| Compound | Symmetry | Case | Method | Remark | γ_surf [J/m2] | expt. |
|---|---|---|---|---|---|---|
| monoclinic ZrTiO₄ (zirconium titanium oxide) | P2/c | (001) slab, film thickness 7.7 Å | PET-OMat-S+D3(BJ) (machine-learned potential) | - | 1.23 | - |
| (11-20)-oriented wurtzite MgSe surface | - | film thickness 8.4 Å | PBE+D3(BJ) | doubtful: it includes the strain energy of another functional's geometry | 0.59 | - |
| rhombohedral TaNbC₂ (tantalum niobium carbide) | R-3m | (10-10) slab, film thickness 5.5 Å | PBE | - | 3.16 | - |
| AuCuAl4 | Cmme | (110) surface, 4.4 Å film | PBEsol | - | 1.15 | - |
| (110)-oriented zinc-blende GaAs surface | - | film thickness 22.0 Å | r2SCAN | - | 0.72 | surface energy 0.86 J/m² (zinc-blende, (110) face) |
| (11-20)-oriented rhombohedral In₂NAs surface | R3m | film thickness 3.9 Å | PW91 | - | 0.31 | - |
| (101)-oriented tetragonal TiBrCl surface | P4/nmm | film thickness 10.8 Å | PET-OMat-S (machine-learned potential) | - | 0.04 | - |
| MoSiC2 | R3m | (11-20) surface, 9.3 Å film | RPBE | doubtful: it includes the strain energy of another functional's geometry | 1.62 | - |
| (110)-oriented tetragonal RbNaClI surface | P4mm | film thickness 6.5 Å | PBE | - | 0.09 | - |
| rhombohedral CoPd intermetallic | R-3m | (11-20) slab, film thickness 9.2 Å | PBEsol | - | 2.09 | - |
| tetragonal Hf₂Ga intermetallic | I4/mcm | (101) slab, film thickness 6.2 Å | PBEsol | doubtful: it includes the strain energy of another functional's geometry | 2.00 | - |
| (110)-oriented orthorhombic TiTaGe₂Si₂ surface | F222 | film thickness 8.4 Å | PET-MAD-S 1.6 (machine-learned potential) | - | 2.27 | - |
| cubic Li₂AuGa intermetallic | F-43m | (110) slab, film thickness 4.4 Å | SevenNet-0 (machine-learned potential) | - | 0.54 | - |
| hexagonal BaSi₂ (barium silicide) | P6/mmm | (11-20) slab, film thickness 4.1 Å | PW91 | doubtful: it includes the strain energy of another functional's geometry | 0.48 | - |
| orthorhombic CoCuGe₂ (cobalt copper germanide) | Pmn2₁ | (100) slab, film thickness 7.0 Å | vdW-DF2 | doubtful: it includes the strain energy of another functional's geometry | 0.90 | - |
| monoclinic Li₃AlGa₂O₆ (lithium aluminum gallium oxide) | C2/m | (100) slab, film thickness 12.6 Å | MACE-MPA-0 (machine-learned potential) | - | 1.75 | - |
| TaNiAl2 | I-4m2 | (100) surface, 5.6 Å film | PET-OMat-S (machine-learned potential) | - | 1.85 | - |
| HgZnF4 | Cmmm | (100) surface, 3.5 Å film | PET-MAD-S 1.6 (machine-learned potential) | - | 0.53 | - |
| β-brass (CuZn) | - | (110) slab, film thickness 4.2 Å | LDA | doubtful: it includes the strain energy of another functional's geometry | 1.52 | - |
| tetragonal TiNbO₄ (titanium niobium oxide) | I-4m2 | (100) slab, film thickness 5.9 Å | PBE | - | 0.64 | - |
| rhombohedral Zn₂Ti₃O₈ (zinc titanium oxide) | R-3m | (0001) slab, film thickness 9.4 Å | LDA | doubtful: it includes the strain energy of another functional's geometry | 0.42 | - |
| CdHgZn2S4 | P3m1 | (11-20) surface, 4.0 Å film | PET-OMat-S (machine-learned potential) | - | 0.20 | - |
| cubic TaMn₂Al intermetallic | Fm-3m | (110) slab, film thickness 6.3 Å | PBEsol | - | 2.72 | - |
| (110)-oriented rock-salt BaS surface | - | film thickness 6.8 Å | PBE+D3(BJ) | doubtful: it includes the strain energy of another functional's geometry | 0.92 | - |